Crystal & Symmetry & System & Functional & Remark & Result \\
\hline
In$_{3}$Al$_{2}$As$_{4}$Sb(010) surface & Imm2, orthorhombic & 4.3 Å film & HSE & - & ionization potential 5.15 eV \\
Y2Ir4RhB4 & Fmmm & C substituting for B, 8.33% C & GGA-PBEsol & doubtful: the average over energy may be far from the value at the Fermi level itself, and can even change the other way & density of states within about 0.4 eV of the Fermi level 0.295 states/eV per atom \\
Fr3OI & P63/mmc & (10-10) surface, 14.1 Å film & TM & doubtful: it includes the strain energy of another functional's geometry & surface energy 0.12 J/m2 \\
SrLa3Pd4As4 & C2/m & - & r²SCAN & - & formation energy -1.34 eV/atom \\
Mg$_{2}$RhCoSb$_{2}$ & Ibam, orthorhombic & - & GGA-PBEsol & - & formation energy -0.39 eV/atom \\
Pt$_{2}$PdTeSe$_{5}$ & Cm, monoclinic & - & r²SCAN+D3(BJ) & - & volume 21.1 Å³/atom \\
beta-MgMoO$_{4}$ & - & point defect Pd$_\text{Mg}$ (site 1 of 2), 1 in 4 & r²SCAN+rVV10 & - & net spin moment of the cell 2 μB; largest spin moment on one atom 1.336 μB \\
Al & - & (0001) film, about 14 Å thick, with Ag for the outermost Al & r²SCAN & - & work function 4.57 eV \\